DFT-r2SCAN gives Sn4PdNiOs2Ta4 (I-4) an average electron effective mass of 0.67 m_0.
DFT-r2SCAN predicts that SnHfGe2O8 (C2/m) has an average electron effective mass of 0.31 m_0.
rVV10 gives C22H12N2O2S (P-1) (under 1.5 GPa pressure) (remark: doubtful) an average electron effective mass of 4.22 m_0.
DFT-r2SCAN gives ZrHf2Pb2O8 (C2/m) (remark: doubtful) an average electron effective mass of 1.04 m_0.
DFT-r2SCAN predicts that Al2GaBN4 (Imm2) has an average electron effective mass of 0.31 m_0.
rSCAN gives C6H3I2NO3 (P-1) an average electron effective mass of 4.10 m_0.
DFT-HSE06 predicts that ScSiO (R-3m) has an average electron effective mass of 0.78 m_0.
HSE06+D3 gives GeH2Br2 (C2/c) an average electron effective mass of 0.64 m_0.
DFT-PBEsol predicts that Sn2PbCaTe4 (Imma) (Imma ordering, 62% unlike pairs) (remark: doubtful: the gap is so narrow that the bands may be inverted) has an average electron effective mass of 0.09 m_0.
MS2 gives H8N2ClF (F-43m) (under 7.5 GPa pressure) an average electron effective mass of 0.44 m_0.
DFT (LDA) predicts that post-perovskite PtCaO3 has an average electron effective mass of 1.04 m_0.
rev-vdW-DF2 predicts that SnTeS4 (P-1) (-1% isotropic strain within the (100) plane) has an average electron effective mass of 0.56 m_0.
LMBJ gives SbGaCl6 (R-3) an average electron effective mass of 0.81 m_0.
DFT-PBEsol gives AlKO2 (Pbca) (-1.6% isotropic strain within the (001) plane) an average electron effective mass of 0.42 m_0.
r²SCAN+D4 gives Al4PAs3 (Amm2) an average electron effective mass of 0.31 m_0.
LAK gives O1-NiO2 (-1.5% uniaxial deformation along [0001]) an average electron effective mass of 0.86 m_0.
DFT-PBEsol gives Zn6SSe2Te3 (Pm) an average electron effective mass of 0.10 m_0.
DFT-r2SCAN gives ordered LuSc1.5Ga0.5N3 (Pm) an average electron effective mass of 0.25 m_0.
DFT-r2SCAN predicts that CoCdMgAs2O8 (P1) ((001) plane strained biaxially by +1.6%, remaining dimensions unchanged) (remark: doubtful: the result may have an error that comes from the set-up or the analysis) has an average electron effective mass of 0.45 m_0.
PBEsol+D3(BJ) predicts that C2H4S2 (Pna21) ([010], [100] shear strain component = +2.25%) (remark: doubtful: the cell may not be fully relaxed) has an average electron effective mass of 2.43 m_0.
DFT-HSE06 predicts that Au3NbSeTe3 (R3m) (remark: doubtful) has an average electron effective mass of 1.05 m_0.
DFT-PBEsol gives ordered K0.5Li0.5NbS3 (R3) ((10-10) plane strained biaxially by +3%, remaining dimensions unchanged) (remark: doubtful) an average electron effective mass of 1.12 m_0.
r²SCAN+D4 predicts that LiH3O2 (C2/m) has an average electron effective mass of 0.56 m_0.
DFT-PBEsol gives TaO2 (I41/a) ([110], [001] shear strain component = +3%) an average electron effective mass of 1.53 m_0.